r²SCAN+rVV10 run on fluorine-terminated m-HfO2(-111) with a F surface density of 18.3 nm⁻², ligand transfer F* + SiHCl(CH3)2 → H* + SiFCl(CH3)2, which hands H to a top Hf atom (originally bonded to 5 F and 3 O), 1.31 nm² cell (remark: this method missed its lab check on barriers; the product has a lower form; the starting site has a lower form; the surface is metastable, as it has a lower form) finished: overall barrier (largest rise from any state to a later one, desorption included) = 1.44 eV
rev-vdW-DF2 run on in-diffusion of Cl at Ni-terminated δ-Ni2Si(100), axes b < a < c, 1.9 Cl atoms/nm², from its most stable site on the surface to that 2.15 to 4.3 Å deep (remark: not checked against measurements; a whole plane shifted sideways, so it may depend on the slab's size; the saddle leads to a state with a displaced host atom) finished: overall barrier (without zero-point energy) = 7.39 eV, zero-point correction to the barrier = 0 eV, rate prefactor (300 °C) = 1.8e+12 s⁻¹
r²SCAN+rVV10 run on bare α-Al2O3(1-102), etch step *OH + *OH → *O + H2O(g) (H2O forming from OH and a neighbouring OH; once the site has reacted with 2 HBr), 1.22 nm² cell (remark: not checked against measurements; a higher saddle may lie on the way; includes a rearrangement after desorption; the initial surface may have a lower form) finished: overall barrier (largest rise from any state to a later one, desorption included) = 3.02 eV
RPBE//r²SCAN+rVV10 run on uncovered GaN (10-10) crystal face, etch step *NH2 + *NH → *N + NH3(g) (NH3 forming from NH2 and a neighbouring NH; once the site has reacted with 3 HBr), 0.99 nm² cell (remark: not checked against measurements; a better way to the gas may need less; a higher saddle may lie on the way; includes a rearrangement after desorption; the initial surface may have a lower form) finished: overall barrier (largest rise from any state to a later one, desorption included) = 2.94 eV
RPBE//r²SCAN+rVV10 run on sixfold-coordinated site on GaF3(01-12), ligand transfer F* + SiHCl(CH3)2 → Cl* + SiHF(CH3)2, which hands Cl to a top Ga atom (originally bonded to 6 F), 2.01 nm² cell (remark: r2SCAN+rVV10 missed its lab check on barriers; a lower path may exist; a more strongly bound state lies off this path) finished: overall barrier (largest rise from any state to a later one, desorption included) = 0.78 eV
RPBE//r²SCAN+rVV10 run on InF3(01-12), ligand transfer F* + SiCl3(CH3) → Cl* + SiFCl2(CH3), which hands Cl to a top In atom (originally bonded to 6 F), 1.17 nm² cell (remark: r2SCAN+rVV10 missed its lab check on barriers; a more strongly bound state lies off this path) finished: overall barrier (largest rise from any state to a later one, desorption included) = 0.81 eV
ωB97M-V//r²SCAN+rVV10 run on (100)-oriented LiF surface, ligand transfer F* + B(NMe2)3 → NMe2* + BF(NMe2)2, which hands NMe2 to a top Li atom (originally bonded to 5 F), 1.18 nm² cell (remark: r2SCAN+rVV10 missed its lab check on barriers; a lower path may exist; a surface atom is also pulled from its site; the product has a lower form; the saddle may be that of another motion) finished: overall barrier (largest rise from any state to a later one, desorption included) = 3.74 eV
rev-vdW-DF2 run on inward diffusion of H at the Mo(111) surface, the most weakly bound atom of an adsorbed layer of 15.5 H atoms/nm² (8 per cell), with the others left on the surface, from its most stable site up to 2.15 Å deep to that 2.15 to 4.3 Å deep (remark: not checked against measurements; the saddle leads to a state with another adatom moved) finished: overall barrier (without zero-point energy) = 0.32 eV, zero-point correction to the barrier = -0.01 eV, rate prefactor (300 °C) = 1e+13 s⁻¹
BEEF-vdW on rescaled rev-vdW-DF2 geometries run on diffusion of subsurface N toward the Nb(110) surface, 1.6 N atoms/nm², from its most stable site up to 2.15 Å deep to that on the surface (remark: the same calculation in rev-vdW-DF2 missed its lab check) finished: overall barrier (without zero-point energy) = 0.74 eV
rev-vdW-DF2 run on diffusion of subsurface B toward the Cu(100) surface, 1.7 B atoms/nm², from its most stable site up to 2.15 Å deep to that on the surface (remark: not checked against measurements; a host atom moved far off its site; metastable, as a structure with a displaced host atom lies lower) finished: overall barrier (without zero-point energy) = 0.16 eV, zero-point correction to the barrier = -0.02 eV, rate prefactor (300 °C) = 6.1e+12 s⁻¹
r²SCAN+rVV10 on rescaled rev-vdW-DF2 geometries run on inward migration of H at the NiAl(100) surface with Al termination, 1.5 H atoms/nm², from its most stable site up to 2.15 Å deep to that 2.15 to 4.3 Å deep (remark: not checked against measurements) finished: overall barrier (without zero-point energy) = 0.50 eV
r²SCAN+rVV10 on rescaled rev-vdW-DF2 geometries run on inward diffusion of F at the Ni/Si-terminated NiSi(111) surface, axes b < a < c, the most weakly bound atom of an adsorbed layer of 5.2 F atoms/nm² (4 per cell), with the others left on the surface, from its most stable site up to 2.15 Å deep to that 2.15 to 4.3 Å deep (remark: not checked against measurements; metastable, as a structure with another adatom moved lies lower) finished: overall barrier (without zero-point energy) = 0.48 eV
rev-vdW-DF2//r²SCAN+rVV10 run on hydroxylated wurtzite ZnO(10-10), with 3.0 terminal OH, 3.0 bridging OH and 3.0 H2O per nm², reaction O-H* + Ta(NMe2)5 → O-Ta(NMe2)4* + HNMe2 (first ligand exchange), 1.34 nm² cell (remark: r2SCAN+rVV10 missed its lab check on barriers; a barrierless path may exist; the path ends above the lowest product, and the step's own rise may be far lower) finished: overall barrier (largest rise from any state to a later one, desorption included) = 0.75 eV
rev-vdW-DF2//r²SCAN+rVV10 run on α-cristobalite SiO2(101) with 4.9 single silanols per nm², etch step (*NH)SiF2(CH3) + HF(g) + NH3(g) → *NH2 + NH3(g) + SiF3(CH3)(g) (HF breaking the last Si-N back bond, with NH3 as the proton's relay), 1.63 nm² cell (remark: r2SCAN+rVV10 missed its lab check on barriers; a better way to the gas may need less; a lower path may exist; a proton is already shared or passed in the adsorbed state) finished: overall barrier (largest rise from any state to a later one, desorption included) = 1.28 eV
r²SCAN+rVV10 on rescaled rev-vdW-DF2 geometries run on inward diffusion of S at the Ta(110) surface, 1.6 S atoms/nm², from its most stable site up to 2.15 Å deep to that 2.15 to 4.3 Å deep (remark: not checked against measurements; a host atom moved far off its site; the saddle leads to a state with a displaced host atom) finished: overall barrier (without zero-point energy) = 2.07 eV
rev-vdW-DF2//r²SCAN+rVV10 run on amorphous AlOF, ligand transfer F* + SiCl(CH3)3 → Cl* + SiF(CH3)3, which hands Cl to a top Al atom (originally bonded to 4 F and 2 O), 1.39 nm² cell (remark: r2SCAN+rVV10 missed its lab check on barriers; a more strongly bound state lies off this path; one site of one small amorphous model; the starting site has a lower form) finished: overall barrier (largest rise from any state to a later one, desorption included) = 1.12 eV
RPBE on rescaled rev-vdW-DF2 geometries run on inward diffusion of O at the TiN(100) surface, 1.4 O atoms/nm², from its most stable site on the surface to that up to 2.15 Å deep (remark: not checked against measurements) finished: overall barrier (without zero-point energy) = 3.40 eV
rev-vdW-DF2 run on N diffusing inward at the Al-terminated γ-TiAl(110) surface, indices of the four-atom cell, 1.5 N atoms/nm², from its most stable site on the surface to that up to 2.15 Å deep (remark: not checked against measurements) finished: overall barrier (without zero-point energy) = 1.58 eV, zero-point correction to the barrier = -0.02 eV
HSE06-D3(BJ)//r²SCAN+rVV10 with a ωB97M-V cluster correction run on (0001) surface of β-Si3N4 covered with NH2 (6.0 nm⁻²) and NH (6.0 nm⁻²), reaction Ga-N-H* + TiCl4 → Ga-N-TiCl3* + HCl (next cycle's ligand exchange; following N-H* + GaMe3 → N-GaMe2* + CH4 and then N-GaMe2* + NH3 → N-GaMe(NH2)* + CH4 and then N-GaMe(NH2)* + NH3 → N-Ga(NH2)2* + CH4; the grafted Ga is bonded to one N and one NH2 of the surface), 1.50 nm² cell (remark: r2SCAN+rVV10 missed its lab check on barriers; a higher saddle may lie on the way; the path ends above the lowest product, and the step's own rise may be far lower) finished: overall barrier (largest rise from any state to a later one, desorption included) = 1.87 eV
r²SCAN+rVV10 on rescaled rev-vdW-DF2 geometries run on outward diffusion of H at the Mo/Si-terminated tetragonal MoSi2(110) surface, 1.9 H atoms/nm², from its most stable site up to 2.15 Å deep to that on the surface (remark: not checked against measurements) finished: overall barrier (without zero-point energy) = 0.21 eV
rev-vdW-DF2 run on migration of the C atom deeper into W at its (100) surface, 1.2 C atoms/nm², from its most stable site on the surface to that up to 2.15 Å deep (remark: this method missed its lab check) finished: overall barrier (without zero-point energy) = 2.68 eV, zero-point correction to the barrier = -0.03 eV, rate prefactor (300 °C) = 1.1e+13 s⁻¹
RPBE//r²SCAN+rVV10 run on (110) surface of silicon with every outermost atom terminated by a single hydrogen atom, etch step (*Si)(*SiH)2Si• + Br2(g) → (*Si)(*SiH)2SiBr + Br(g) (the dangling bond taking Br from Br2), 1.25 nm² cell (remark: r2SCAN+rVV10 missed its lab check on barriers; no saddle was found; semilocal DFT tends to lower or remove radicals' barriers) finished: overall barrier (largest rise from any state to a later one, desorption included) = 0.27 eV
HSE06-D3(BJ)//r²SCAN+rVV10 with a ωB97M-V cluster correction run on mono-H-terminated Ge(110), one H per top-layer Ge, etch step (*Ge)(*GeH)2GeH + F(g) → (*Ge)(*GeH)2Ge• + HF(g) (F• taking H), 1.36 nm² cell (remark: r2SCAN+rVV10 missed its lab check on barriers; a lower path may exist; no saddle was found; semilocal DFT tends to lower or remove radicals' barriers) finished: overall barrier (largest rise from any state to a later one, desorption included) = 0.14 eV
rev-vdW-DF2//r²SCAN+rVV10 run on (111)-oriented CaF2 surface, ligand transfer F* + HCl → Cl* + HF, which hands Cl to a top Ca atom (originally bonded to 7 F), 1.52 nm² cell (remark: r2SCAN+rVV10 missed its lab check on barriers; a higher saddle may lie on the way; a more strongly bound state lies off this path) finished: overall barrier (largest rise from any state to a later one, desorption included) = 0.37 eV
RPBE//r²SCAN+rVV10 run on bare (110) surface of rutile SnO2, etch step *Sn + *OH + HBr(g) → *Sn-Br + H2O(g) (HBr turning OH into H2O; once the site has reacted with 1 HBr), 1.29 nm² cell (remark: not checked against measurements; a better way to the gas may need less; no saddle was found; sensitive to the slab's thickness) finished: overall barrier (largest rise from any state to a later one, desorption included) = 1.35 eV
r²SCAN+rVV10 on rescaled rev-vdW-DF2 geometries run on inward migration of S at the TaSi2(10-12) surface with Si termination, 1.0 S atoms/nm², from its most stable site on the surface to that up to 2.15 Å deep (remark: not checked against measurements; a lower route may have been missed) finished: overall barrier (without zero-point energy) = 6.43 eV
rev-vdW-DF2 run on inward S diffusion at the ε-TaN(10-11) surface with N termination, 1.2 S atoms/nm², from its most stable site on the surface to that 2.15 to 4.3 Å deep (remark: not checked against measurements; the saddle leads to a state with a displaced host atom) finished: overall barrier (without zero-point energy) = 9.95 eV
RPBE//r²SCAN+rVV10 run on (110)-oriented CuCl surface, ligand transfer Cl* + Ga(CH3)3 → CH3* + GaCl(CH3)2, which hands CH3 to a top Cu atom (originally bonded to 3 Cl), 1.60 nm² cell (remark: r2SCAN+rVV10 missed its lab check on barriers; a higher saddle may lie on the way; a lower path may exist; other bonds change too; the product has a lower form; the whole slab distorted, so it may not be the real surface) finished: overall barrier (largest rise from any state to a later one, desorption included) = 1.31 eV
RPBE//r²SCAN+rVV10 run on sixfold-coordinated site on ScF3(100), ligand transfer F* + SiCl2(CH3)2 → Cl* + SiFCl(CH3)2, which hands Cl to a top Sc atom (originally bonded to 6 F), 1.62 nm² cell (remark: r2SCAN+rVV10 missed its lab check on barriers; a lower path may exist; a more strongly bound state lies off this path; other bonds change too; the barrier may be largely the molecule's release from another site; the saddle covers only part of the step) finished: overall barrier (largest rise from any state to a later one, desorption included) = 0.67 eV
r²SCAN+rVV10 run on hydroxylated monoclinic ZrO2(-111), with 4.5 bridging OH per nm², reaction O-H* + SiH2(NEt2)2 → O-SiH2(NEt2)* + HNEt2 (first ligand exchange), 1.33 nm² cell (remark: this method missed its lab check on barriers; a higher saddle may lie on the way; the path ends above the lowest product, and the step's own rise may be far lower) finished: overall barrier (largest rise from any state to a later one, desorption included) = 1.31 eV
rev-vdW-DF2 run on inward diffusion of H at the Al/Ru-terminated RuAl(110) surface, the most weakly bound atom of an adsorbed layer of 10.5 H atoms/nm² (8 per cell), with the others left on the surface, from its most stable site on the surface to that up to 2.15 Å deep (remark: not checked against measurements) finished: overall barrier (without zero-point energy) = 1.00 eV, zero-point correction to the barrier = -0.02 eV, rate prefactor (300 °C) = 9.3e+12 s⁻¹
HSE06-D3(BJ)//r²SCAN+rVV10 run on amorphous HfF4, ligand transfer F* + In(CH3)3 → CH3* + InF(CH3)2, which hands CH3 to a top Hf atom (originally bonded to 6 F), 1.39 nm² cell (remark: r2SCAN+rVV10 missed its lab check on barriers; no saddle was found; one site of one small amorphous model; the barrier from the intact adsorbed state is unknown) finished: overall barrier (largest rise from any state to a later one, desorption included) = 2.26 eV